DFT results

| Compound | Case | Method | Remark | Result |
|---|---|---|---|---|
| Si(100)-(2×1) passivated with one Cl per dimer atom (two per dimer) | etch step (*Si)2(*SiCl)GeCl + HCl(g) → (*Si)2GeCl2 + *SiHCl (HCl breaking the Ge-Si dimer bond; Ge in place of the reacting Si atom), 1.18 nm² slab cell | ωB97M-V//r2SCAN+rVV10 | not checked against measurements | pre-reaction adsorption energy, negative for a bound state -0.17 eV; reaction energy ΔEr from the isolated reactants to the product 0.22 eV |
| alpha-cristobalite SiO2 (101) surface, single silanol coverage 4.9 /nm² | reaction Hf-O-H* + InMe3 → Hf-O-InMe2* + CH4 (next cycle's ligand exchange; following O-H* + HfCl4 → O-HfCl3* + HCl and then O-HfCl3* + H2O → O-HfCl2(OH)* + HCl and then O-HfCl2(OH)* + H2O → O-HfCl(OH)2* + HCl and then O-HfCl(OH)2* + H2O → O-Hf(OH)3* + HCl; the grafted Hf is bonded to one O and one OH of the surface), in-plane supercell area 1.63 nm² | HSE06-D3(BJ)//r2SCAN+rVV10 | not checked against measurements | adsorption energy prior to reaction, negative for binding -0.91 eV; reaction energy ΔE, separated reactants → separated products -1.47 eV; reaction energy for the lowest-energy site found, between separated reactants and separated products -1.57 eV; energy of the adsorbed products relative to the separated reactants, before desorption -1.60 eV; energy cost of desorbing the gaseous product from the surface 0.12 eV |
| 4H-polytype SiC, (000-1) surface with bilayer steps, remaining dangling bonds terminated by H | reaction H(g) + CH3* → CH2* + H2(g) (abstraction by a radical) at a surface Si atom at a step's edge, H on an adjacent Si, 2.62 nm² surface cell | ωB97M-V//r2SCAN+rVV10 | not checked against measurements | adsorption energy prior to reaction, negative for binding 0.04 eV; reaction energy ΔE, separated reactants → separated products -0.13 eV; energy of the adsorbed products relative to the separated reactants, before desorption -0.19 eV; energy cost of desorbing the gaseous product from the surface 0.05 eV |
| β-Si3N4(0001) terminated with 6.0 NH2 and 6.0 NH groups per nm² | reaction N-SiH2Cl* + H → N-SiHCl* + H2 (hydrogen abstraction by a radical; following N-H* + SiH2Cl2 → N-SiH2Cl* + HCl; the grafted Si is bonded to one NH of the surface), in-plane supercell area 1.50 nm² | RPBE//r2SCAN+rVV10 | not checked against measurements | adsorption energy prior to reaction, negative for binding 0.12 eV; reaction energy ΔE, separated reactants → separated products -0.78 eV; energy of the adsorbed products relative to the separated reactants, before desorption -0.77 eV; energy cost of desorbing the gaseous product from the surface -0.01 eV |
| bare InAs(110) facet | reaction Hf(NMe2)4 → Hf(NMe2)3* + NMe2* (dissociative adsorption), in-plane supercell area 1.57 nm² | ωB97M-V//r2SCAN+rVV10 | not checked against measurements | adsorption energy prior to reaction, negative for binding -2.11 eV; best-site reaction energy, separated reactants to product (best of the sites found) -1.13 eV |
| bare Si(001)-2×1 surface | reaction SbH3(g) → SbH2* + H* (dissociative adsorption) at the two atoms of one dimer (bare Ge and bare Ge), in-plane supercell area 2.36 nm² | r2SCAN+rVV10 | not checked against measurements | adsorption energy prior to reaction, negative for binding -0.93 eV; overall reaction energy, from the separated reactants to the product -2.07 eV |
| bare monoclinic HfO2(001) | etch step PF3(g) → F (on 2 Hf) + PF2 (on 1 Hf and 1 O) (PF3 breaking its P-F bond), 1.06 nm² cell | ωB97M-V//r2SCAN+rVV10 | not checked against measurements; the surface is metastable, as it has a lower form | pre-reaction adsorption energy, negative for a bound state -0.84 eV; reaction energy ΔEr from the isolated reactants to the product -3.27 eV |
| bare monoclinic WO3(001) | ligand transfer O* + SF4 → O-SF3* + F*, which hands F to a top W atom (originally bonded to 5 O), 1.08 nm² cell | r2SCAN+rVV10 | not checked against measurements | pre-reaction adsorption energy, negative for a bound state -1.02 eV; reaction energy ΔEr from the isolated reactants to the product -0.39 eV; minimum ΔE_rxn over the sites sampled (separated reactants → product) -0.46 eV |
| Si(001)-(2×1) with H on the surrounding sites and one subsurface Sb atom right under the reaction site | reaction SiH2Cl2(g) → SiH2Cl* + Cl* (dissociative adsorption) at the two atoms of one dimer (bare Si and bare Si), in-plane supercell area 2.36 nm² | HSE06-D3(BJ)//r2SCAN+rVV10 | not checked against measurements | adsorption energy prior to reaction, negative for binding -0.55 eV; overall reaction energy, from the separated reactants to the product -1.57 eV |
| unrelaxed (coherent) Si0.75Ge0.25(001)-(2×1) layer with the in-plane lattice of Si, −1.0% strain, H-terminated surface | reaction SiCl2(g) + H* → SiHCl2* (insertion in a surface bond) at a surface Si atom, in-plane supercell area 2.36 nm² | ωB97M-V//r2SCAN+rVV10 | not checked against measurements; one random arrangement of the alloy | adsorption energy prior to reaction, negative for binding -0.56 eV; overall reaction energy, from the separated reactants to the product -1.79 eV |
| fluorinated m-ZrO2(-111) with 18.0 F/nm² | ligand transfer F* + HI → I* + HF, which hands I to a top Zr atom (originally bonded to 5 F and 3 O), 1.33 nm² slab cell | RPBE//r2SCAN+rVV10 | not checked against measurements; the starting site has a lower form; the surface is metastable, as it has a lower form | pre-reaction adsorption energy, negative for a bound state 0.28 eV; overall reaction energy, separated reactants to separated products 0.79 eV; ΔE from separated reactants to adsorbed products, prior to desorption 1.31 eV; desorption energy of the gaseous reaction product -0.52 eV |
| hydroxylated wurtzite ZnO(0001) with 5.6 bridging OH/nm² | reaction O-H* + SnMe4 → O-SnMe3* + CH4 (first ligand exchange), in-plane supercell area 1.08 nm² | rev-vdW-DF2//r2SCAN+rVV10 | not checked against measurements; the polar slab has an unscreened field | adsorption energy prior to reaction, negative for binding -0.38 eV; reaction energy ΔE, separated reactants → separated products -0.78 eV; reaction energy for the lowest-energy site found, between separated reactants and separated products -0.91 eV; energy of the adsorbed products relative to the separated reactants, before desorption -0.95 eV; energy cost of desorbing the gaseous product from the surface 0.16 eV |
| GaAs(100)-(2×2), ending in As dimers with one H each | etch step *AsH + HCl(g) → Cl (on 2 Ga) + *AsH-H (HCl splitting its H-Cl bond), 1.28 nm² slab cell | ωB97M-V//r2SCAN+rVV10 | not checked against measurements | pre-reaction adsorption energy, negative for a bound state -0.32 eV; reaction energy ΔEr from the isolated reactants to the product -0.71 eV |
| Mo(110), with half a layer of O in threefold hollows (2×1) | etch step HCl(g) → Cl (on 3 Mo) + H (on 1 O) (HCl splitting its H-Cl bond, starting over Mo and O), 1.12 nm² slab cell | RPBE//r2SCAN+rVV10 | not checked against measurements | pre-reaction adsorption energy, negative for a bound state 0.14 eV; reaction energy ΔEr from the isolated reactants to the product -0.59 eV |
| clean AlN(10-10) | reaction Al(CH3)3(g) → Al(CH3)2* + CH3* (dissociative adsorption; Al(CH3)2 goes to the N atom and CH3 to the Al atom) at two bonded surface atoms (bare Al and bare N), 1.23 nm² cell | rev-vdW-DF2//r2SCAN+rVV10 | not checked against measurements | adsorption energy prior to reaction, negative for binding -2.71 eV; overall reaction energy, from the separated reactants to the product -2.81 eV |
| free sheet of graphene | etch step O3(g) → O (on 2 C) + O2 (near the surface, with no covalent bond to it) (O3 breaking its O-O bond), 1.30 nm² slab cell | rev-vdW-DF2//r2SCAN+rVV10 | not checked against measurements; its electronic state is in doubt | pre-reaction adsorption energy, negative for a bound state -0.40 eV; reaction energy ΔEr from the isolated reactants to the product -0.47 eV |
| bare Ir(111) | reaction WCl5 → WCl4* + Cl* (dissociative adsorption), 1.02 nm² cell | RPBE//r2SCAN+rVV10 | not checked against measurements | adsorption energy prior to reaction, negative for binding -0.94 eV; overall reaction energy, from the separated reactants to the product -1.03 eV |
| hydroxyl-terminated α-Al2O3(0001), 15.3 bridging OH per nm² | reaction O-H* + Al(OiPr)3 → O-Al(OiPr)2* + iPrOH (first ligand exchange), in-plane supercell area 1.37 nm² | rev-vdW-DF2//r2SCAN+rVV10 | not checked against measurements | adsorption energy prior to reaction, negative for binding -2.76 eV; reaction energy for the lowest-energy site found, between separated reactants and separated products -1.89 eV |
| Cl/Ge(111) at a coverage of one Cl on every top-layer Ge atom | etch step (*Ge)3GeCl + NH3(g) → (*Ge)3Ge(NH2) + HCl(g) (NH3 replacing Cl), A_cell = 1.25 nm² | r2SCAN+rVV10 | not checked against measurements | pre-reaction adsorption energy (negative = favorable) -0.14 eV |
| fluorinated bixbyite In2O3(111), with 3.4 bridging F per nm² | etch step *InF2 + HF(g) → *InF2-F + H (on 1 O) (HF splitting its H-F bond), 1.78 nm² cell | HSE06-D3(BJ)//r2SCAN+rVV10 | not checked against measurements | pre-reaction adsorption energy (negative = favorable) -1.07 eV; energy of the product state with respect to the non-interacting reactants -1.02 eV |